Simulation summary

compound  symmetry  system  functional  result
NaSnGe4N7  P31c  no spin  r²SCAN  formation enthalpy -0.13 eV per atom
ordered OsGe₀.₂₅Si₀.₇₅  R3̄m  -  r²SCAN  net magnetization 0.00 μB/atom
Ti2O3  Cc  -  r²SCAN+U  maximum local magnetic moment 0.68 μ_B; magnetic polarization J 0.00 T; energy gain of the FM state over the most stable alternative spin configuration -37 meV per magnetic atom
Y₂CuAl₃  P6₃/mmc  -  r²SCAN  average vacancy-set energy 1.69 eV